With binary-encounter-Bethe (BEB) theory on G0W0 levels//ωB97X-D3(BJ), we obtain for gaseous Au(CNMe) (name: (methyl isocyanide)gold) (remark: not checked against measurements) a total ionization cross section at an incident electron energy of 8 eV of 0.462 Å², a total ionization cross section at an incident electron energy of 10 eV of 1.00 Å², a total ionization cross section at an incident electron energy of 12 eV of 2.18 Å², a total ionization cross section at an incident electron energy of 15 eV of 3.94 Å², a total ionization cross section at an incident electron energy of 20 eV of 6.81 Å² and a total ionization cross section at an incident electron energy of 30 eV of 10.8 Å².